Compound & Symmetry & Case & Functional & Mn–N nearest-neighbour bond length for charge -2 [angstrom] & off-center distance of the Mn dopant, charge state -2 [angstrom] \\
\hline
silicon carbodiimide nitride & Aea2 & substitutional Mn on the Si site & r²SCAN & 1.99 & 0.33 \\